Calculations on the elementary step cyclo[CH(O)CHCH2CHCHCH]* + O* -> cyclo[CCH(O)CHCH2CHCH]* + OH* on the Ir(211) surface with harmonic transition-state theory on rev-vdW-DF2 (remark: this method missed its lab check on barriers) yield a 200 °C forward rate constant per site at unit coverages, log10(k/s⁻¹) of -2.5, a 300 °C forward rate constant per site at unit coverages, log10(k/s⁻¹) of 0.3, a 400 °C forward rate constant per site at unit coverages, log10(k/s⁻¹) of 2.2 and a base-10 logarithm of the per-site reverse rate constant in s⁻¹ at 300 °C and unit coverages of 3.4.

Calculations on *Mo(NH2)Br → *Mo(HBr)(NH) on β-Mo2N(001) (Mo/N termination) with harmonic transition-state theory on RPBE//rev-vdW-DF2 (remark: the program warned about an electronic state; only an estimate, as no saddle converged) yield a lg(k_fwd/s⁻¹) at 200 °C of -11.7, a lg(k_fwd/s⁻¹) at 300 °C of -7.2 and a lg(k_fwd/s⁻¹) at 400 °C of -3.9.

With harmonic transition-state theory on rev-vdW-DF2, we obtain for the reaction MoO(PhEt)* → Mo(PhEt)* + O* on Mo(111) (PhEt: ethylbenzene) (remark: this method missed its lab check on barriers) a lg(k_fwd/s⁻¹) at 200 °C of 4.8, a lg(k_fwd/s⁻¹) at 300 °C of 6.3, a lg(k_fwd/s⁻¹) at 400 °C of 7.4 and a base-10 logarithm of the per-site reverse rate constant in s⁻¹ at 300 °C and unit coverages of 6.0.

With harmonic transition-state theory on r2SCAN+rVV10//rev-vdW-DF2, we obtain for the reaction Al(N(CH3)2)3I* → Al(N(CH3)2)2I* + N(CH3)2* on Al-terminated θ-CuAl2(001) (remark: the same calculation in rev-vdW-DF2 missed its lab check on barriers; DFT didn't follow the whole path) a lg(k_fwd/s⁻¹) at 200 °C of 4.8, a lg(k_fwd/s⁻¹) at 300 °C of 6.1, a lg(k_fwd/s⁻¹) at 400 °C of 7.1 and a base-10 logarithm of the per-site reverse rate constant in s⁻¹ at 300 °C and unit coverages of 2.0.

With harmonic transition-state theory on RPBE//rev-vdW-DF2, we obtain for CH3CH(ads) → CH2CH(ads) + H(ads) on CoAl(110) with mixed Al/Co termination a lg(k_fwd/s⁻¹) at 200 °C of 7.5, a lg(k_fwd/s⁻¹) at 300 °C of 8.2, a lg(k_fwd/s⁻¹) at 400 °C of 8.8 and a base-10 logarithm of the per-site reverse rate constant in s⁻¹ at 300 °C and unit coverages of 5.6.

With harmonic transition-state theory on optB88-vdW//rev-vdW-DF2, we obtain for the dissociation of adsorbed RuF into adsorbed Ru and F on Ru(0001) with 15.7 preadsorbed Si atoms per nm² (1.02 nm² of surface per periodic cell) (remark: the same calculation in rev-vdW-DF2 missed its lab check on clean surfaces' barriers; the barrier may be too high, as the path starts above the reactants' lowest state; the saddle has no imaginary mode on a rigid slab; the layer is metastable; an earlier saddle may be higher) a lg(k_fwd/s⁻¹) at 200 °C of 6.9, a lg(k_fwd/s⁻¹) at 300 °C of 7.9, a lg(k_fwd/s⁻¹) at 400 °C of 8.5 and a base-10 logarithm of the per-site reverse rate constant in s⁻¹ at 300 °C and unit coverages of 7.8.

Calculations on the surface step Ni(CH2CHCH2)(ads) → Ni(ads) + CH2CHCH2(ads) on NiAl(110) with mixed Al/Ni termination with harmonic transition-state theory on RPBE//rev-vdW-DF2 yield a lg(k_fwd/s⁻¹) at 200 °C of -4.4, a lg(k_fwd/s⁻¹) at 300 °C of -1.6, a lg(k_fwd/s⁻¹) at 400 °C of 0.3 and a base-10 logarithm of the per-site reverse rate constant in s⁻¹ at 300 °C and unit coverages of 8.5.

Calculations on the surface reaction cyclo[CH(SiCl3)CHCHCHCH]* → (C5H5)* + SiCl3* over the Si-terminated (111) plane of CoSi2 with harmonic transition-state theory on optB88-vdW//rev-vdW-DF2 (remark: the same calculation in rev-vdW-DF2 missed its lab check on barriers) yield a lg(k_fwd/s⁻¹) at 200 °C of -2.1, a lg(k_fwd/s⁻¹) at 300 °C of 0.3, a lg(k_fwd/s⁻¹) at 400 °C of 1.9, a base-10 logarithm of the per-site reverse rate constant in s⁻¹ at 300 °C and unit coverages of -4.3 and a log10 of the fraction of gas-phase collisions with the surface that lead to reaction at 300 °C of -10.6.